The (010) surface plane of yttrium lutetium scandium oxide Y2LuScO6 in P21/c (10.9 Å film) was studied in r2SCAN, where its ionisation energy equals 5.60 eV.

Within HSE06, a neutral native phosphorus interstitial in Ca3BPO3 in P63/mmc (48-atom cell, from the pure elements) (remark: doubtful: it includes the strain energy of another functional's geometry) is found to have a formation energy E_f of 1.51 eV.

Within r2SCAN, a neutral missing tantalum atom (site 2 of 2) in lanthanum aluminum tantalum oxide LaAlTa2O8 in Cm (48-atom cell, from the pure elements) is found to have a formation energy E_f of 14.58 eV.

Within r2SCAN, LiCu2TaS4 in P-42m is found to have a ΔEf of -0.95 eV/atom.

The (110) surface plane of Mg-Ag-Sn compound Mg5AgSn4 in P4/mmm (4.7 Å film) was studied in PBEsol, where its work function equals 4.06 eV.

Heusler-type trimanganese silicide was studied in PBEsol+DMFT, where its maximum dynamically screened moment of a d shell in the paramagnetic state equals 2.232 Bohr magnetons and its largest instantaneous d-shell moment m_inst equals 2.703 Bohr magnetons.

Within PBEsol, a tungsten-on-iodine substitution (site 2 of 4) in NaAuI4O12 in P1 (1 in 8) is found to have a total spin magnetic moment of the cell of 1 Bohr magnetons and a largest single-site spin moment (m_max) of 0.425 Bohr magnetons.

Within DD-r2SCANH, a neutral Al vacancy (next to 4 P) in Al4P3As in Pmm2 (32-atom cell) (remark: doubtful) is found to have a calculated largest gap near EF of 0.945 eV.